Calculated properties

trigonal ordered Sc0.1Al0.9N(11-22) surface (space group No. 156) was studied in DFT-r2SCAN (remark: may be polar), where its surface energy per unit area equals 2.61 J/m^2.

Within DFT-r2SCAN, Zr6Sn3C4 (space group P63/mmc) is found to have an E_form of -0.84 eV/atom.

Within DFT-HSE06, monoclinic ScInAl2O6 (space group No. 11) is found to have a calculated direct gap E_g^dir of 5.14 eV.

cubic CaPtBi(110) surface (space group No. 216) was studied in r2SCAN+rVV10, where its WF equals 3.62 eV.

orthorhombic LaSc2AlN4 (space group No. 63) was studied in r2SCAN+rVV10, where its calculated direct gap E_g^dir equals 1.17 eV.

rhombohedral InZr4N5 (space group No. 166) was studied in DFT-r2SCAN, where its magnetic moment per atom equals 0.00 Bohr magnetons per atom.

tetragonal LiAsTeO6 (space group No. 102) was studied in DD-r2SCANH with spin-orbit coupling, where its lowest direct band-to-band transition energy minus band gap in DD-r2SCANH equals 0.00 eV.

Within DFT-r2SCAN, monoclinic Pd5Tl3(311) surface (space group No. 15) is found to have a surface energy per unit area of 0.98 J/m^2.

Within DFT-r2SCAN, tetragonal Co2ZnGa (space group No. 139) is found to have a magnetic moment per atom of 0.00 Bohr magnetons per atom.

rhombohedral Ti2NS2 (space group No. 166) was studied in DFT-r2SCAN, where its E_form equals -1.60 eV/atom.

orthorhombic Hf8Cd8O (space group No. 25) (non-spin-polarized) was studied in DFT-r2SCAN, where its V/N equals 21.0 Å³ per atom.

hexagonal Th4Co17Ir3(10-10) surface (space group No. 189) was studied in DFT-r2SCAN, where its surface energy per unit area equals 1.92 J/m^2.

tetragonal Ti5TaBi2 (space group No. 123) (face: (0 0 1)) was studied in a learned potential, on slabs that it relaxed and DFT didn't, where its area-weighted surface energy of the Wulff shape (MLIP-relaxed slabs, no DFT relaxation) equals 1.46 J/m^2, its area fraction of the dominant facet family in the Wulff shape (MLIP-relaxed slabs, no DFT relaxation) equals 41 %, its flatness of the equilibrium crystal shape from slabs relaxed with a machine-learning potential rather than DFT equals 1.18, its Wulff shape elongation (MLIP-relaxed slabs, no DFT relaxation) equals 1, its sphericity of the equilibrium crystal shape from slabs relaxed with a machine-learning potential rather than DFT equals 0.91 and its area fraction of {001} facets in the Wulff shape (MLIP-relaxed slabs, no DFT relaxation) equals 28 %.

orthorhombic CaAlO(BO3) (space group No. 37) was studied in DFT-r2SCAN, where its elastic shear modulus equals 30 GPa and its Young's modulus equals 81 GPa.

hexagonal AlW6N9 (space group No. 193) (rich: N) was studied in DFT-r2SCAN, where its γ (most stable face and termination, N-rich limit) equals 1.53 J/m^2 and its work function of the most stable termination of the lowest-energy surface in the N-rich limit equals 4.60 eV.

The V_Ca (q = 0) defect in orthorhombic Ca5Sn2 (space group No. 66) (Ca-rich regime) was studied in DFT-r2SCAN, where its formation enthalpy equals 0.84 eV.

orthorhombic MnNi23Sn8 (space group No. 38) was studied in DFT-r2SCAN, where its magnetic moment per atom equals 0.14 Bohr magnetons per atom.

Within r2SCAN+rVV10, orthorhombic Ta2WO8 (space group No. 63) is found to have an elastic shear modulus of 65 GPa and a Young's modulus of 172 GPa.

CsY30N30 (space group Fmmm) was studied in r2SCAN+rVV10, where its theoretical density equals 5.25 g/cc, its energy above the lowest-energy combination of other phases equals 85 meV/atom, its cohesive energy (E_coh) equals 6.43 eV/atom and its DOS at E_F equals 0.08 per eV per atom.

PdGaTe4 (space group P2/m) was studied in r2SCAN+rVV10, where its E_form equals -0.27 eV/atom.

Within the study of a defect (r2SCAN, against HSE06's band edges), interstitial H in Ag3TaTe4 (space group I-42m) is found to have a formation energy of the defect with the Fermi level at mid-gap, under growth conditions that favour it of 1.47 eV.

monoclinic Sr13Bi6O4 (space group No. 8) was studied in DFT-r2SCAN, where its E_form equals -1.79 eV/atom.

Within r2SCAN+rVV10, tetragonal Rb2CaSnO4 (space group No. 82) is found to have an E_form of -2.10 eV/atom.

hexagonal ordered W0.5Mo0.5N2H2 (space group No. 187) was studied in HSE06 with spin-orbit coupling, where its HSE06 band gap including spin-orbit coupling equals 1.82 eV, its valence-band-edge spin splitting calculated with HSE06 equals 456 meV, its HSE06 spin splitting at the conduction band minimum equals 17 meV, its valley splitting Δ_v of the valence band edge at the HSE06 level equals 456 meV and its HSE06 lowest direct band gap minus fundamental band gap, both including spin–orbit coupling equals 0.00 eV.